First-principles data

According to HSEsol, the (1 0 0) face of ZrGeO4 (I-4m2) (5.8 Å film) has a calculated minimum vertical band gap of 4.223 eV.